Q: What does HSE06 (relaxed in HSE06) give for V_O defect in amorphous In-Si oxide, In/Si = 14/1 (19 sampled sites that can trap electrons, Fermi level at the conduction band minimum) (remark: a learned potential made the glass; not checked against measurements)?
A: The proportion of sites with equilibrium charge state +2 is 95 % and the proportion of sites with equilibrium charge state 0 is 5 %.